First-principles data

According to DFT (r2SCAN), a (01-12)-oriented surface of Cr2Ba3S6 in R-3c (remark: may be polar) has a surface energy of 0.65 J/m².
At the the study of a defect (r2SCAN, along one configuration coordinate) level, Ni replacing Si in ZnCu2SiTe2S2 in C2 shows a width of the defect's emission band at half its height, at 300 K of 0.17 eV.
At the G₀W₀@r2SCAN level, FeAsTe in P21/c (start: r²SCAN) shows a least direct gap by G0W0 from r2SCAN of 1.04 eV and an excess of the least direct gap over the band gap by G0W0 from r2SCAN of 0.05 eV.
According to r2SCAN+rVV10, the (11-20) surface of LaPtSn in P-62m has a surface energy of 1.37 J/m².
According to the study of adsorption in HSE06 (starting from r2SCAN's structures), a (110)-oriented surface of chalcopyrite GaLiTe2 has an adsorption energy of CO by HSE06 of -0.30 eV.
According to DFT (r2SCAN), a neutral Pt monovacancy in InPtLi in P-6m2 has a change of the net moment by a vacancy of 0.00 μB.
According to the study of adsorption in HSE06 (starting from r2SCAN's structures), the (210) surface of Mg3ZnSe4 in P-43m has an adsorption energy of CO by HSE06 of -0.44 eV.
At the hybrid DFT (HSE06) level, CaHf(BO3)2 in R-3 shows a calculated band gap of 7.00 eV.
According to r2SCAN+rVV10, GaRhSc2 in Fm-3m has a density of 6.23 g/cm³, an energy above competing phases of 61 meV/atom, a cohesive energy of 5.14 eV/atom and a states at Fermi level of 0.49 per eV per atom.
According to DFT (r2SCAN), MgSrGe in Pnma has a volume of 25.7 Å³ per atom.
According to DFT (r2SCAN), In6Au3Sr2 in P-62m has a volume of 26.0 Å³ per atom.
At the DFT (r2SCAN) level, Lu2BaSe4 in Pnma shows an energy of formation of -2.24 eV per atom.
According to r2SCAN+rVV10, Nb2CuTe4 in Pm has a volume of 24.5 Å³ per atom.
At the r2SCAN+U level, Ba7CaW16O48 in C2/m shows a bulk modulus of 89 GPa.
According to r2SCAN+U, MnK4O4 in P-1 (remark: the magnetic order is undecided) has a net moment of 0.33 μB per atom.
At the r2SCAN+rVV10 level, AlKTe2 in C2/c shows a volume of 35.1 Å³ per atom.
At the r2SCAN+rVV10 level, a (013)-oriented surface of Ti3HfN2 in Amm2 shows a surface energy of 2.64 J/m².
At the HSEsol level, Al8Ga7Ag16LuSe32 in I-4 shows an energy of formation of -0.69 eV per atom.
At the DFT (r2SCAN) level, Sc10Ge3Sb3 in P-62m shows a net moment of 0.00 μB per atom.
At the DFT (r2SCAN) level, a (100)-oriented surface of LaSb3O9 in Cmcm shows a surface energy of 1.18 J/m².
At the r2SCAN+U level, a (01-12)-oriented surface of MgTiMoP3O12 in R3c shows a surface energy of 0.78 J/m².
At the hybrid DFT (HSE06) level, Tl2PbS2 in P-3m1 shows a calculated band gap of 0.18 eV.
According to DFT (r2SCAN), NdTa2N4 in Pnma (remark: 4f moments left out) has a net moment of 0.00 μB per atom.
According to DFT (r2SCAN), Cu3Ge in P63/mmc has a volume of 12.4 Å³ per atom.